r2SCAN+rVV10 predicts that amorphous silicon-carbon-hydrogen (10 at.% Si, 58 at.% C and 32 at.% H, 2.470 g/cc) (remark: a learned potential made the glass) has an elastic modulus (E) of 244 GPa, an average CN of 3.67, an average nearest-neighbor bond length of 1.642 Å, a formation energy of 0.311 eV per atom and a hydrostatic pressure of 14 GPa.

r2SCAN+rVV10 gives amorphous boron-nitrogen-hydrogen (42 at.% B, 37 at.% N and 21 at.% H, 2.910 g/cc) (remark: a learned potential made the glass) an elastic modulus (E) of 488 GPa, an average CN of 3.82, an average nearest-neighbor bond length of 1.538 Å, a formation energy of -0.613 eV per atom and a hydrostatic pressure of 23 GPa.

r2SCAN+rVV10 predicts that amorphous Si-C-N (40 at.% C and 11 at.% N, balance Si, 2.800 g/cc) (remark: a learned potential made the glass) has an elastic modulus (E) of 280 GPa, an average nearest-neighbor bond length of 1.898 Å, a formation energy of -0.0677 eV per atom and a hydrostatic pressure of -8.7 GPa.

r2SCAN+rVV10 predicts that amorphous B-Si (32 at.% Si, balance B, 2.507 g/cc) (remark: a learned potential made the glass) has an elastic modulus (E) of 229 GPa, an average CN of 5.33, an average nearest-neighbor bond length of 1.942 Å, a formation energy of 0.277 eV per atom and a hydrostatic pressure of -0.60 GPa.